DFT results

Compound & Space group & Case & Functional & Remark & E$_{vac}$ − E$_{CBM}$ [eV] \\
\hline
GeBi$_2$S$_4$ & R$\bar{3}$m & freestanding sheet, 1 layer thick & HLE17 & - & 6.12 \\
WSTe & R3m & freestanding sheet, N = 4 layers & r²SCAN+rVV10+SOC & doubtful & 3.24 \\
ordered Ga$_{0.5}$Al$_{0.5}$N & - & (010) slab, around 8 angstroms thick, outermost gallium swapped out for boron & DFT-PBEsol & - & 4.03 \\
AcHO2 & P21 & (100) surface, 12.7 Å film & DFT-HSE06 & - & 1.00 \\
ruthenium selenide RuSe$_2$ & C2/m & freestanding sheet, 1 layer thick & rVV10 & - & 4.51 \\
tetragonal WSrO$_4$ (101) surface & - & 4.9 Å thin film & DFT-PBEsol & - & 2.03 \\
diamond cubic Sn (311) surface & - & H-terminated 5.9 Å slab & DFT-r2SCAN & - & 3.56 \\
Sn$_3$S$_5$Se & - & $\mathrm{P_{S}}$ defect (site 2 of 2) in a sheet, 1-in-20 replacement & DFT-HSE06 & doubtful & 6.30 \\
barium phosphide Ba$_5$P$_4$ & Cmce & (001) surface plane, 12.5 Å thin film & mBEEF & - & 1.31 \\
ordered InP$_{0.5}$Sb$_{0.5}$ (100) surface & C2 & 4.4 Å thin film & HSEsol & doubtful: the k-mesh, or the interpolation on it, may be too coarse & 3.36 \\
RbAuSeS2 & C2/c & (100) surface, 12.1 Å film & sX-LDA & doubtful: the cells may differ in a second way, such as a distortion that only some of them made, so their differences needn't come from the stated change & 3.32 \\
HgCd$_2$S$_2$Te (100) surface & I$\bar{4}$m2 & 10.8 Å thin film & DFT (LDA) & - & 4.86 \\
K2LaReN4 & I-4 & (100) surface, 15.2 Å film & DFT-PBEsol & - & 1.66 \\
beryllium zinc selenide BeZn$_3$Se$_4$ & I$\bar{4}$2m & (100) surface plane, 13.8 Å thin film & DFT-r2SCAN & - & 4.86 \\
CsTlTeSe2 & C2/m & (010) surface, 5.4 Å film & DFT-PBEsol & - & 2.68 \\
ordered ZnSe$_{0.5}$Te$_{0.5}$ (110) surface & I$\bar{4}$2d & 6.2 Å thin film & DFT-PBEsol & - & 3.79 \\
barium rhodium fluoride BaRh$_2$F$_{12}$ & P$\bar{1}$ & freestanding sheet, 1 layer thick & r²SCAN+D3(BJ) & - & 8.55 \\
Ba2MgF6 & I4/mmm & (100) surface, 6.0 Å film & HSE12s+SOC & - & 1.39 \\
MgSbSe$_2$I (010) surface & C2/m & 8.1 Å thin film & DFT-r2SCAN & - & 4.02 \\
francium magnesium fluoride Fr$_2$MgF$_4$ & I4/mmm & (100) surface plane, 6.3 Å thin film & DFT-HSE06 & - & 1.47 \\
Sn$_2$HfS$_3$Se$_3$ & R3 & freestanding sheet, N = 2 layers & optPBE-vdW & doubtful & 5.73 \\
ordered AlAs$_{0.4}$Sb$_{0.6}$ (010) surface & Cm & 4.2 Å thin film & DFT-HSE06 & - & 3.52 \\
RbGeF$_2$Cl (010) surface & P2$_1$/m & 12.0 Å thin film & vdW-DF-C09 & - & 2.16 \\
Cd4Se3Te & R3m & (11-20) surface, 10.9 Å film & HISS & - & 4.02 \\
YNiO3 & Pnma & (100) surface, 8.2 Å film & DFT-r2SCAN & - & 5.72 \\
HgCsBrI$_2$ (010) surface & P2$_1$/m & 13.4 Å thin film & DFT-PBEsol & - & 3.75 \\
CuC$_3$NH$_4$I & - & neutral $\mathrm{V_{H}}$ defect (site 4 of 4) in a sheet, supercell size: 40 atoms & DFT-HSE06 & - & 4.01 \\
In$_2$Ag$_2$GeO$_6$ (110) surface & C2/m & 9.4 Å thin film & DFT-HSE06 & - & 3.68 \\
platinum sulfide PtS$_2$ & Pbca & freestanding sheet, N = 3 layers & DFT-HSE06 & - & 3.56 \\
bismuth bromide BiBr$_3$ & P2$_1$/c & freestanding sheet, N = 2 layers & r²SCAN+D3(BJ) & - & 4.13 \\
HgCd$_4$S$_4$Se (010) surface & Imm2 & 6.3 Å thin film & DFT-r2SCAN & - & 4.15 \\
AlGa$_3$As$_3$Sb (11$\bar{2}$0) surface & R3m & 8.2 Å thin film & DFT-PBEsol & - & 4.12 \\